Computed values

1. UAsS in I4/mmm: MS-PBEl D(E) averaged from about 0.2 eV below to about 0.2 eV above E_F 1.538 states/eV per atom, spin polarization near the Fermi level 81.84 %, max. atomic spin moment m_s 2.119 μ_B; vs observed: UAsS (P4/nmm): ordered moment = 1.14 μB (for U, neutron diffraction)